Calculated properties

Within r2SCAN, hexagonal N2ScTa (space group P63/mmc) is found to have a ΔEf of -1.9 eV/atom. the B2 MnNi (210) surface was studied in r2SCAN, where its work function equals 4.2 eV. Within r2SCAN, tetragonal CuGa3P2Te2 (space group P-4m2) is found to have a clamped-ion permittivity ε∞ computed with the r2SCAN functional of 10.76. Within r²SCAN+rVV10, orthorhombic ordered CdTe0.25Se0.75 (space group Pmm2) is found to have a cell volume per atom of 30 Å³/atom.